Calculated properties

cubic Cd2Ir (Fm-3m, No. 225), keeping the IrIn2 lattice | DFT-LDA | lowest zone-centre optic mode frequency (negative when imaginary): 136.3 1/cm
tetragonal HfInSc2 (P4/mmm, No. 123) | HSE06 hybrid DFT | calculated energy band gap: 0.00 eV